Computed values

When CsInSe (space group P4/nmm) is calculated with rMS-RPBEl, the hole eff. mass (directional harmonic avg.) is 1.399 mₑ and the median energy of optical transitions is 3.490 eV. When CuAgCdSiSe2Te2 (space group Ama2) is calculated with r²SCAN, the hole eff. mass (directional harmonic avg.) is 0.320 mₑ and the ΔE vs. C2 order is 8.209 meV atom⁻¹. We ran r2SCAN+D3(BJ) on C3H3FN2O3 (space group P21/m) (remark: doubtful) and found that its hole eff. mass (directional harmonic avg.) is 5.713 mₑ. We ran GGA-PBEsol on Na2TaVS4 (space group P-6) and found that its hole eff. mass (directional harmonic avg.) is 1.135 mₑ and its ΔE vs. P-6m2 order is -1.487 meV atom⁻¹.